{"formula": "1T-VTe2", "sg": "#164", "case": "+1.5% biaxial strain parallel to (0001)", "xc": "r2SCAN+rVV10", "magnetic moment per atom [μ_B/atom]": 0.44}
{"formula": "Pd6Mg2B", "sg": "Fm-3m", "xc": "r²SCAN", "calculated bandgap [eV]": 0.00}
{"formula": "hexagonal Ga2Gd", "sg": "#191", "case": "ε_[1-100] = +3%, uniaxial", "xc": "GGA-PBEsol", "near-Fermi-level density of states (DOS, window half-width ≈ 0.2 eV) [states/eV per atom]": 0.562, "mean magnitude of the group velocity on the Fermi surface [10⁵ m/s]": 4.799, "electron spin polarization in an energy window around EF [%]": -25.31, "largest atomic spin magnetic moment [Bohr magnetons]": 6.848, "energy difference ΔE with respect to the unstrained lattice [meV/atom]": 8.519, "longitudinal stress in uniaxial tension (+) or compression (−) [GPa]": 4.141}
{"formula": "trigonal SnHf4S6Se4", "sg": "#156", "case": "under 0.5 GPa", "xc": "r2SCANh", "calculated bandgap [eV]": 1.35}